Q: What does r2SCAN give for the (010) facet of ordered Mg0.5Zn0.5O (Pna21) (top layer MgZnO2, then MgZnO2, pattern: 2 of 2 that end so, from the bulk band edges)?
A: The conduction band minimum below the vacuum level is 3.40 eV.

Task: estimate the r²SCAN+rVV10 with HSE06 band edges result for Zn_{Ga} in wurtzite GaSb (growth conditions most conducive to defect formation).
Answer: E_f(q = 0, E_F = E_VBM) 0.10 eV and E_f(q = -1, E_F = E_VBM) 0.12 eV

Task: estimate the HSE06 result for Br on Se's site in AgScP2Se6 (P-31c) (remark: further charges may be stable).
Answer: (+1/-1) CTL above the VBM 1.04 eV and (+1/-1) CTL below the CBM 1.35 eV

Q: What does r²SCAN+rVV10 give for the (100) surface of HfGe2F8 (C2/m) (ending in Ge over 3 F)?
A: The out-of-plane displacement of outer germanium atoms (positive away from the slab centre) is -0.05 Å.